Computed values

formula	space group	system	theory	remark	result
LaRuSi2	P21/m	relaxed using the r2SCAN functional, b the shortest axis and c the longest	PBEsol + Boltzmann transport with a constant mean free path	the same calculation in r2SCAN missed its lab check	apparent carrier concentration from the magnitude of the mean Hall coefficient at 295 K 3.66 ×10²² cm⁻³; carrier Hall mobility normalised to a mean free path of 1 nm at 295 K 0.836 cm²/Vs
Hf2Pd	I4/mmm	r2SCAN-relaxed structure	r²SCAN + spin-orbit coupling + Boltzmann transport with a constant mean free path	the same calculation in r2SCAN missed its lab check	apparent carrier concentration from the magnitude of the mean Hall coefficient at 295 K 4.84 ×10²² cm⁻³; carrier Hall mobility normalised to a mean free path of 1 nm at 295 K 1.05 cm²/Vs
Li2CuSn	F-43m	r2SCAN-relaxed structure	PBEsol + Boltzmann transport with a constant mean free path	the same calculation in r2SCAN missed its lab check	apparent carrier concentration from the magnitude of the mean Hall coefficient at 295 K 2.95 ×10²² cm⁻³; carrier Hall mobility normalised to a mean free path of 1 nm at 295 K 1.90 cm²/Vs
Ni2B	I4/mcm	r2SCAN-relaxed structure	r²SCAN + Boltzmann transport with a constant mean free path	this method missed its lab check	apparent carrier concentration from the magnitude of the mean Hall coefficient at 295 K 14.2 ×10²² cm⁻³; carrier Hall mobility normalised to a mean free path of 1 nm at 295 K 0.570 cm²/Vs
Ca5Pb3	P63/mcm	r2SCAN-relaxed structure	LAK + Boltzmann transport with a constant mean free path	the same calculation in r2SCAN missed its lab check; so anisotropic that a polycrystal's value can lie far from the mean	apparent carrier concentration from the magnitude of the mean Hall coefficient at 295 K 0.556 ×10²² cm⁻³; carrier Hall mobility normalised to a mean free path of 1 nm at 295 K 3.29 cm²/Vs
Ti2AlC MAX phase	P63/mmc	r2SCAN structure	PBEsol + Boltzmann transport with a constant mean free path	the same calculation in r2SCAN missed its lab check; so anisotropic that a polycrystal's value can lie far from the mean	apparent carrier concentration from the magnitude of the mean Hall coefficient at 295 K 13.8 ×10²² cm⁻³; carrier Hall mobility normalised to a mean free path of 1 nm at 295 K 0.268 cm²/Vs
Pd3Pb2As	Cmc21	crystal structure from r²SCAN, lattice constants ordered c < b < a	HSE06 + Boltzmann transport with a constant mean free path	the same calculation in r2SCAN missed its lab check	apparent carrier concentration from the magnitude of the mean Hall coefficient at 295 K 1.24 ×10²² cm⁻³; carrier Hall mobility normalised to a mean free path of 1 nm at 295 K 2.04 cm²/Vs
NaAg2	Fd-3m	r2SCAN structure	PBEsol + Boltzmann transport with a constant mean free path	the same calculation in r2SCAN missed its lab check	apparent carrier concentration from the magnitude of the mean Hall coefficient at 295 K 3.62 ×10²² cm⁻³; carrier Hall mobility normalised to a mean free path of 1 nm at 295 K 1.24 cm²/Vs
TlCu6S4	I4/mmm	r2SCAN-relaxed structure	LAK + Boltzmann transport with a constant mean free path	the same calculation in r2SCAN missed its lab check; so anisotropic that a polycrystal's value can lie far from the mean	apparent carrier concentration from the magnitude of the mean Hall coefficient at 295 K 0.770 ×10²² cm⁻³; carrier Hall mobility normalised to a mean free path of 1 nm at 295 K 2.23 cm²/Vs
W2NiP3	C2/m	r2SCAN structure, axes b < c < a	LAK + Boltzmann transport with a constant mean free path	the same calculation in r2SCAN missed its lab check	apparent carrier concentration from the magnitude of the mean Hall coefficient at 295 K 3.43 ×10²² cm⁻³; carrier Hall mobility normalised to a mean free path of 1 nm at 295 K 0.811 cm²/Vs
SrCo2Al9	P6/mmm	r2SCAN-relaxed structure	PBEsol + Boltzmann transport with a constant mean free path	the same calculation in r2SCAN missed its lab check	apparent carrier concentration from the magnitude of the mean Hall coefficient at 295 K 0.587 ×10²² cm⁻³; carrier Hall mobility normalised to a mean free path of 1 nm at 295 K 3.22 cm²/Vs
BaPt5	P6/mmm	r2SCAN structure	HSE06 + Boltzmann transport with a constant mean free path	the same calculation in r2SCAN missed its lab check; the mean Hall coefficient's sign depends on the scattering that is assumed; may not be converged	apparent carrier concentration from the magnitude of the mean Hall coefficient at 295 K 23.3 ×10²² cm⁻³; carrier Hall mobility normalised to a mean free path of 1 nm at 295 K 0.191 cm²/Vs
YPdIn	P-62m	r2SCAN-relaxed structure	LAK + Boltzmann transport with a constant mean free path	the same calculation in r2SCAN missed its lab check; may not be converged; so anisotropic that a polycrystal's value can lie far from the mean	apparent carrier concentration from the magnitude of the mean Hall coefficient at 295 K 2.24 ×10²² cm⁻³; carrier Hall mobility normalised to a mean free path of 1 nm at 295 K 1.66 cm²/Vs
YNi4B	P6/mmm	r2SCAN-relaxed structure	LAK + Boltzmann transport with a constant mean free path	the same calculation in r2SCAN missed its lab check; so anisotropic that a polycrystal's value can lie far from the mean	apparent carrier concentration from the magnitude of the mean Hall coefficient at 295 K 27.1 ×10²² cm⁻³; carrier Hall mobility normalised to a mean free path of 1 nm at 295 K 0.146 cm²/Vs
Pd2Ga	Pnma	relaxed using the r2SCAN functional, b the shortest axis and c the longest	PBEsol + Boltzmann transport with a constant mean free path	the same calculation in r2SCAN missed its lab check	apparent carrier concentration from the magnitude of the mean Hall coefficient at 295 K 8.90 ×10²² cm⁻³; carrier Hall mobility normalised to a mean free path of 1 nm at 295 K 0.532 cm²/Vs
ScPdGa	Pnma	relaxed using the r2SCAN functional, b the shortest axis and c the longest	HSE06 + Boltzmann transport with a constant mean free path	the same calculation in r2SCAN missed its lab check; so anisotropic that a polycrystal's value can lie far from the mean	apparent carrier concentration from the magnitude of the mean Hall coefficient at 295 K 6.99 ×10²² cm⁻³; carrier Hall mobility normalised to a mean free path of 1 nm at 295 K 0.664 cm²/Vs
Ca5Ir	Pnma	r2SCAN structure, axes c < a < b	LAK + Boltzmann transport with a constant mean free path	the same calculation in r2SCAN missed its lab check	apparent carrier concentration from the magnitude of the mean Hall coefficient at 295 K 0.990 ×10²² cm⁻³; carrier Hall mobility normalised to a mean free path of 1 nm at 295 K 2.11 cm²/Vs
Li3Al2	R-3m	r2SCAN structure	HSE06 + Boltzmann transport with a constant mean free path	the same calculation in r2SCAN missed its lab check	apparent carrier concentration from the magnitude of the mean Hall coefficient at 295 K 1.60 ×10²² cm⁻³; carrier Hall mobility normalised to a mean free path of 1 nm at 295 K 2.28 cm²/Vs
SrAg2Si2	I4/mmm	r2SCAN-relaxed structure	HSE06 + Boltzmann transport with a constant mean free path	the same calculation in r2SCAN missed its lab check	apparent carrier concentration from the magnitude of the mean Hall coefficient at 295 K 13.8 ×10²² cm⁻³; carrier Hall mobility normalised to a mean free path of 1 nm at 295 K 0.292 cm²/Vs
Li5Ni3N3	P-62m	r2SCAN-relaxed structure	r²SCAN + Boltzmann transport with a constant mean free path	this method missed its lab check; so anisotropic that a polycrystal's value can lie far from the mean; numerically unsure, as it hardly conducts in one direction	apparent carrier concentration from the magnitude of the mean Hall coefficient at 295 K 1.16 ×10²² cm⁻³
ScAu4	I4/m	r2SCAN structure	r²SCAN + spin-orbit coupling + Boltzmann transport with a constant mean free path	the same calculation in r2SCAN missed its lab check	apparent carrier concentration from the magnitude of the mean Hall coefficient at 295 K 2.10 ×10²² cm⁻³; carrier Hall mobility normalised to a mean free path of 1 nm at 295 K 1.71 cm²/Vs
LuSi	Cmcm	structure optimized with r2SCAN, axes chosen so that b > a > c	LAK + Boltzmann transport with a constant mean free path	the same calculation in r2SCAN missed its lab check; so anisotropic that a polycrystal's value can lie far from the mean	apparent carrier concentration from the magnitude of the mean Hall coefficient at 295 K 10.3 ×10²² cm⁻³; carrier Hall mobility normalised to a mean free path of 1 nm at 295 K 0.378 cm²/Vs
NbPdSi	Pnma	relaxed using the r2SCAN functional, b the shortest axis and c the longest	HSE06 + Boltzmann transport with a constant mean free path	the same calculation in r2SCAN missed its lab check	apparent carrier concentration from the magnitude of the mean Hall coefficient at 295 K 1.86 ×10²² cm⁻³; carrier Hall mobility normalised to a mean free path of 1 nm at 295 K 1.76 cm²/Vs
CsCl-type MgRh	-	r2SCAN-relaxed structure	r²SCAN + Boltzmann transport with a constant mean free path	this method missed its lab check	apparent carrier concentration from the magnitude of the mean Hall coefficient at 295 K 6.64 ×10²² cm⁻³; carrier Hall mobility normalised to a mean free path of 1 nm at 295 K 1.22 cm²/Vs